DFT results

We ran PET-OMAD-S (machine-learned potential) on In2GaP2As (Cm) and found that its E_f is -0.24 eV/atom.

We ran HSE06 on ordered Zr0.5Ti0.5S2 (P-3m1) and found that its computed maximum bandgap in the neighbourhood of the Fermi energy is 0.788 eV and its computed gap between the highest occupied and lowest unoccupied levels is 0.788 eV.